Crystal  Symmetry  Method  Total energy with respect to the P6/mmm structure [meV per atom]
WS₃  P4/ncc, no. 130  DFT (PBE)  -272.6